Formula & Space group & System & Method & Near-Fermi-level density of states (DOS, window half-width ≈ 0.4 eV) [states/eV per atom] \\
\hline
NbTiN2 & I41/amd & neutral Nb antisite on the Ti site (NbTi), cell size N_atoms = 32 & PBEsol & 0.452 \\
Al5Mo & P6322 & - & PBEsol & 0.199 \\